monoclinic CuInTeS in Cc, #9 by r2SCAN meta-GGA => net spin moment 0.0 μ_B/atom
cubic NbFeSb in F-43m, #216 by r2SCAN+rVV10 => net spin moment 0.0 μ_B/atom
Cs2Se2 in Immm by r2SCAN+rVV10 => net spin moment 0.0 μ_B/atom
Li3GdAs2 in P-3m1 by r2SCAN meta-GGA (remark: the magnetic order is undecided) => net spin moment 0.0 μ_B/atom